With TASK on r2SCAN geometries, we obtain for SiGe (F-43m) with Mn on 3.12% of the Si sites (7.3×10²⁰ cm⁻³) (ordered alloy, periodic array of neutral dopants, at the undoped r2SCAN lattice, no spin-orbit coupling) (remark: not checked against measurements; its carriers are neither clearly free nor bound; the valence band edge is ill-defined) a mean energy of the minority-spin Mn d level in the conduction band relative to the VBM of 2.28 eV, an onset of the minority-spin Mn d-derived conduction-band states above the VBM of 1.57 eV, an E_top of the minority-spin Mn d conduction-band level − E_VBM of 3.36 eV, an occupation of the minority-spin Mn d state in the CB of 0.0 % and a fraction on the manganese atom of the minority-spin Mn d level in the conduction band of 43 %.